Calculated properties

crystal	symmetry	system	method	remark	result
CsVOBr3Cl	P1	-	r2SCAN+rVV10	doubtful: two programs disagree under rVV10	lattice parameter a 4.904 Å; c lattice constant 7.446 Å
ordered In0.8Ga0.2P	I-4	-4.5% uniaxial strain along [100], other dimensions held	r2SCAN+D3(BJ)-ATM	-	E(ε) − E(0) 18.62 meV per atom; uniaxial stress (tension positive) -5.573 GPa
Zr2TiSiO8	C222	-	PBEsol	-	formation energy per atom -3.11 eV/atom
B5N2P2As	I-4m2	at 7.5 GPa	r²SCAN	-	calculated electronic band gap 0.40 eV
XA-type Fe2CoSi	-	-	revTPSS	-	mean atomic volume 10.6 Å³ per atom
BaLaCuSe3	Cmcm	-	PET-MAD-S 1.6 (machine-learned potential)	-	lowest zone-centre optic mode frequency (negative when imaginary) 43.85 1/cm
BiN2F5	Immm	+3.6% shear strain between [010] and [100]	evGW0@r2SCAN	-	calculated electronic band gap 6.99 eV
TiNbGaAl	Pmmm	+1% biaxial strain in the (100) plane	r²SCAN	without LO-TO splitting	highest phonon wavenumber at q = 0 (without LO–TO splitting) 329 1/cm
CsAlSe3	Cc	+1.6% biaxial strain in the (001) plane, other dimensions held	r²SCAN	-	lowest zone-centre optic mode frequency (negative when imaginary) 25.35 1/cm
ZrTiTa4Mo6	C2/m	at 5 GPa	PBEsol	-	mean atomic volume 16.0 Å³ per atom
La2Si	Cmcm	-	SevenNet-l3i5 (machine-learned potential)	doubtful: it relaxed to a cell whose proportions differ from the given one's by over 8%	formation energy per atom -0.51 eV/atom
Tl3TeBr	C2/m	-	SevenNet-l3i5 (machine-learned potential)	-	lowest zone-centre optic mode frequency (negative when imaginary) 17.13 1/cm